Computed values

A Ta_Hf^× center in tetragonal Hf2TaAu in P4/mmm, tetragonal (vs. pure elements, 32 atoms/cell) was studied in PET-OMAD-S (machine-learned potential) (remark: doubtful: it relaxed to a cell whose proportions differ from the given one's by over 8%), where its formation energy E_f equals 0.43 eV.

A S_i^× center in monoclinic ordered InGaS1.5Se1.5 in Cm, monoclinic (vs. pure elements, 30 atoms/cell) was studied in r2SCAN+D3(BJ), where its formation energy E_f equals 1.29 eV.

Within r²SCAN, a Ge_Sn^× center (site 1 of 4) in trigonal ordered Sn0.25Ge0.6875Si0.0625 in P3m1, trigonal (vs. pure elements, 48 atoms/cell) is found to have a formation energy E_f of -0.21 eV.

Within GGA-PBEsol, a Vac_Sn^× center in tetragonal ordered ZnSn0.5Si0.5N2 in I-4, tetragonal (vs. pure elements, 40 atoms/cell) is found to have a formation energy E_f of 7.23 eV.

Within r²SCAN, a Vac_Ga^× center (site 1 of 3) in trigonal Ga3Al3P5Sb in P3m1, trigonal (vs. pure elements, 36 atoms/cell) is found to have a formation energy E_f of 4.25 eV.

Within LDA, an O_i^× center in trigonal HfTi2SnS8 in P3m1, trigonal (vs. pure elements, 36 atoms/cell) (remark: doubtful: it includes the strain energy of another functional's geometry) is found to have a formation energy E_f of -1.83 eV.

Within GGA-PBEsol, an Al_Rh^× center in tetragonal RhCo3Al4 in P4/mmm, tetragonal (vs. pure elements, 32 atoms/cell) (remark: doubtful) is found to have a formation energy E_f of 2.61 eV.

A Vac_Ru^× center (next to 2 Al, 3 Ni, 3 Ru and 6 Ti) in trigonal Ti2Ru2NiAl in P3m1, trigonal (vs. pure elements, 36 atoms/cell) was studied in r²SCAN, where its formation energy E_f equals 2.09 eV.

A Vac_O^× center (5-fold site) in rhombohedral LaBiRu2O6 in R3, rhombohedral (vs. pure elements, 30 atoms/cell) was studied in r²SCAN, where its formation energy E_f equals 3.61 eV.

A Va_O^× center (site 2 of 2) in rhombohedral VIn2AlO6 in R3, rhombohedral (vs. pure elements, 40 atoms/cell) was studied in HSE, where its formation energy E_f equals 4.46 eV.

A Vac_Ag^× center in a sheet of Ag2HfCl6 (vs. pure elements, 36 atoms/cell) was studied in MACE-MPA-0 (machine-learned potential), where its formation energy E_f equals -0.09 eV.

A Mg_i^× center in cubic Mg6GaO8 in Fm-3m, cubic (vs. pure elements, 30 atoms/cell) was studied in r²SCAN, where its formation energy E_f equals -8.68 eV.

An As_Nb^× center (site 3 of 5) in triclinic TaNb5As2P4 in P1, triclinic (vs. pure elements, 48 atoms/cell) was studied in r2SCAN+SOC (remark: doubtful: it includes the strain energy of another functional's geometry), where its formation energy E_f equals 4.31 eV.

A Vac_As^× center (site 3 of 4) in rhombohedral In5AlAs6 in R3, rhombohedral (vs. pure elements, 48 atoms/cell) was studied in r2SCAN+SOC (remark: doubtful: it includes the strain energy of another functional's geometry), where its formation energy E_f equals 2.71 eV.

An Al_Ir^× center in orthorhombic LaIr2Al3 in Cmcm, orthorhombic (vs. pure elements, 24 atoms/cell) was studied in HSE (remark: doubtful: it includes the strain energy of another functional's geometry), where its formation energy E_f equals 1.63 eV.

A neutral H interstitial in Pd2CuSn in Pmmm (32-atom cell, from the pure elements) was studied in HSE (remark: doubtful: it includes the strain energy of another functional's geometry), where its formation energy E_f equals -0.02 eV.